compound & system & theory & remark & pressure coefficient of the transition level's height above the valence band (0/-2) [meV/GPa] & pressure coefficient of the transition level's depth below the conduction band (0/-2) [meV/GPa] \\
\hline
rhombohedral LaAlO₃ & Mg(Al)–Hᵢ, most stable geometry for each charge state & HSEsol & rough, as the host's stress is far from linear; not checked against measurements & 15 & -26 \\